Co impurity in ruthenium metal [P63/mmc, no. 194] was studied in r2SCAN (remark: this method missed its lab check on differences between solutes), where its equilibrium activation energy of diffusion by vacancies, from its most stable site equals 4.71 eV.
Within RPBE on r²SCAN geometries, Mo impurity in iridium [Fm-3m, no. 225] (remark: the same calculation in r2SCAN missed its lab check on differences between solutes; this route is in doubt) is found to have an equilibrium activation energy of diffusion by vacancies, from its most stable site of 4.24 eV.
Within r2SCAN, Cu impurity in niobium metal [Im-3m, no. 229] (remark: this method missed its lab check on differences between solutes) is found to have an equilibrium activation energy of diffusion by vacancies, from its most stable site of 3.59 eV.
Dissolved Ni in Mo [Im-3m] was studied in RPBE on r²SCAN geometries (remark: the same calculation in r2SCAN missed its lab check on differences between solutes), where its equilibrium activation energy of diffusion by vacancies, from its most stable site equals 3.60 eV.
Cu impurity in wolfram [Pm-3n, no. 223] was studied in RPBE on r²SCAN geometries (remark: the same calculation in r2SCAN missed its lab check on differences between solutes), where its equilibrium activation energy of diffusion by vacancies, from its most stable site equals 6.17 eV.
Within r2SCAN, Al impurity in metallic rhodium [Fm-3m, no. 225] (remark: this method missed its lab check on differences between solutes) is found to have an equilibrium activation energy of diffusion by vacancies, from its most stable site of 3.49 eV.
Within PBEsol on r²SCAN geometries, Al impurity in osmium [P63/mmc, no. 194] (remark: the same calculation in r2SCAN missed its lab check on differences between solutes) is found to have an equilibrium activation energy of diffusion by vacancies, from its most stable site of 6.18 eV.
Cu impurity in titanium [P63/mmc, no. 194] was studied in optB86b-vdW on r²SCAN geometries (remark: the same calculation in r2SCAN missed its lab check on differences between solutes), where its equilibrium activation energy of diffusion by vacancies, from its most stable site equals 2.93 eV.